DFT results

formula & symmetry & case & functional & remark & result \\
\hline
CHCO(ads) → CHC(ads) + O(ads) on the Ir(111) surface & - & - & harmonic transition-state theory on RPBE//rev-vdW-DF2 & - & lg(k$_{fwd}$/s⁻¹) at 200 °C -10.9; lg(k$_{fwd}$/s⁻¹) at 300 °C -6.8; lg(k$_{fwd}$/s⁻¹) at 400 °C -3.9; log₁₀(k_−1/s⁻¹), reverse step, per site with θ = 1 for each reacting adsorbate, T = 300 °C 1.4 \\
freestanding ZrO$_2$ membrane with (100) faces and 6 cation layers, derived from the polar oIII polymorph (Pca2_1) & - & polar axis along c, 1 HF adsorbed on each surface per 26 Å² cell & PBEsol on r2SCAN+rVV10 geometries & not checked against measurements; sensitive to the arrangement of H & unsigned vacuum potential jump ΔV$_{vac}$ between opposite faces 0.00 eV \\
isolated V atom on substrate-free 1T-PtSe$_2$ single layer with a cross-layer Se vacancy pair on nearest-neighbour top and bottom sites & - & relaxed adsorbed position, 46 atoms per periodic cell of the sheet & HSE06+rVV10 on r2SCAN+rVV10 geometries & - & highest occupied level relative to vacuum on the atom side -5.69 eV; LUMO energy relative to the vacuum level on the atom's side -4.51 eV \\
diamond (C) & - & oxygen on a lattice site next to boron on a lattice site ($\mathrm{O_{C}}$–$\mathrm{B_{C}}$), charge +1, atom: O with 3 C at 1.63 Å and 1 B at 1.69 Å, part of the defect & PBEsol ΔSCF on r2SCAN geometries & such values missed their lab check; less sure, as charge may have moved towards the hole & O 1s binding energy minus that of interstitial oxygen in charge state 0 3.70 eV \\
ferroelectric orthorhombic HfO$_2$ & - & hydrogen in an interstitial position next to a carbon substitutional on oxygen ($\mathrm{H_{i}}$–$\mathrm{C_{O}}$), charge -3, at a 4-fold site of O, C1 symmetry, local vibrational mode: the highest of 4 & r2SCAN & - & harmonic wavenumber ν̃ 1520 1/cm; harmonic vibrational frequency of the deuterated defect (H → D) 1088 1/cm \\
AlN & #216 & γ-line for a rigid shift of 1/2[1$\bar{1}$0] on the (111) plane, glide set & r2SCAN & - & Burgers vector magnitude of the slip 3.090 Å \\
isolated N⁰–Zr⁰ atom pair & - & state: lowest found, ratio: interaction energy / unscreened nuclear repulsion energy & scalar-relativistic r2SCAN & not checked against measurements & screening function χ at an internuclear separation of 0.15 Å 0.345; screening function χ at an internuclear separation of 0.2 Å 0.270; screening function χ at an internuclear separation of 0.25 Å 0.217; screening function χ at an internuclear separation of 0.3 Å 0.172; screening function χ at an internuclear separation of 0.35 Å 0.137; screening function χ at an internuclear separation of 0.4 Å 0.110 \\
isolated As⁰–Ba⁰ atom pair & - & lowest-lying state found, measured from the free-atom dissociation limit & scalar-relativistic CCSD(T) & not checked against measurements & V(r = 0.7 Å) 890.5 eV; V(r = 0.8 Å) 539.4 eV; V(r = 0.9 Å) 337.3 eV; V(r = 1 Å) 220.3 eV; V(r = 1.1 Å) 148.6 eV; V(r = 1.2 Å) 101.7 eV \\
O vacancy in low-density a-InGaZnO$_4$ (density 4.75 g/cm³) & - & independent structural model 1 with 168 atoms & HSE06 (relaxed in HSE06) & a learned potential made the glass; not checked against measurements; the RPA puts such levels lower in energy & (+2/0) charge transition level below the conduction band minimum, between the most stable site of each charge state 0.31 eV \\
aqueous conversion of [In(HO2)3(H2O)3] (octahedral, singlet, ligand bound by 3 O, protonated at O ×3) to [In(HO2)3(H2O)4] (pentagonal bipyramidal, singlet, ligand bound by 3 O, protonated at O ×3) & - & balanced by liquid water; ligand, in any protonation state: peroxide & ωB97M-V/SMD//B3LYP-D4 with no outer waters & not checked against measurements & standard Gibbs energy difference (products − reactants) at 25 °C 21.8 kJ/mol \\
amorphous In-Ga-Zn oxide (In:Ga:Zn = 3:2:1) & - & Ga atom (bonded to 6 O; 2.44 Å from the defect) at interstitial H (charge +1; as a hydroxyl; nearest metals Ga at 2.4 Å, In at 2.6 Å, Zn at 2.6 Å, Ga at 2.8 Å and In at 3.1 Å) & r2SCAN & such values missed their lab check; a learned potential made the glass & ⁷¹Ga quadrupolar coupling constant C_Q 6.4 MHz; quadrupolar asymmetry 0.39 \\
cyclo[CCCH2CH2CCHCH2CH] adsorbed on Rh(211) & - & - & optB88-vdW//rev-vdW-DF2 & the same calculation in rev-vdW-DF2 missed its lab check & energy of formation from CH$_4$(g) and H$_2$(g) 7.31 eV \\